Calculated properties

Formula & Space group & Theory & Modulus of rigidity [GPa] & Elastic modulus [GPa] \\
\hline
MgMn4N5 & P1 & DFT-r2SCAN & 50 & 134 \\
Ca3Co2PdN2 & P-4m2 & DFT-r2SCAN & 45 & 117 \\